First-principles data

Compound; System; Method; Remark; ΔG for forming the first intermediate, an adduct, from the separate reactants at 25 °C [kJ mol⁻¹]
the aqueous cleavage of the B-O bond of B(OH)2-OSi(OH)3 (a cluster model of borosilicate glass) by HF2⁻ with NH4⁺; 3 further explicit waters, etchant at 1 mol/L, its parts already together, associative path; LC-ωPBE-D3(BJ)/SMD//B3LYP-D4; this method missed its lab check; 11.5